{"formula": "NaCo2(SO3)2(OH)·H2O", "sg": "P-1", "xc": "r2SCAN+U+rVV10", "elastic constant C44 [GPa]": 18.3, "elastic constant C55 [GPa]": 24.6, "elastic constant C66 [GPa]": 28.2, "elastic constant C14 [GPa]": -10.8, "elastic constant C15 [GPa]": 3.1, "elastic constant C16 [GPa]": 7.5}
{"formula": "CrMnAlB2", "sg": "Amm2", "xc": "r2SCAN", "ρλ along the worst axis [×10⁻¹⁶ Ω m²]": 79.7}
{"formula": "Nb14IrPt", "sg": "Cmmm", "xc": "r2SCAN", "imaginary part of the interband dielectric function at 0.5 eV": 130, "imaginary part of the interband dielectric function at 0.75 eV": 83, "imaginary part of the interband dielectric function at 1 eV": 59, "imaginary part of the interband dielectric function at 1.25 eV": 46, "imaginary part of the interband dielectric function at 1.5 eV": 37, "imaginary part of the interband dielectric function at 2 eV": 27}
{"formula": "YbFe4Al8", "sg": "I4/mmm", "xc": "r2SCAN", "imaginary part of the interband dielectric function at 3 eV": 16, "imaginary part of the interband dielectric function at 5 eV": 12}
{"formula": "CaVSb2O8", "sg": "Cmmm", "xc": "r2SCAN+U", "effective hole mass parallel to b [m_e]": 10, "m_h* along c [m_e]": 14, "hole eff. mass (a direction) [m_e]": 19}
{"formula": "Zn2GaAl4", "sg": "R-3m", "xc": "r2SCAN", "λ_dip (reflectance) [nm]": 680, "reflectivity at the dip [%]": 85}
{"formula": "Na3RhF6", "sg": "P21/c", "xc": "r2SCAN", "volume [Å^3/atom]": 12.5}
{"formula": "CoGeSe", "sg": "P2_1", "xc": "r2SCAN", "B_0 [GPa]": 124}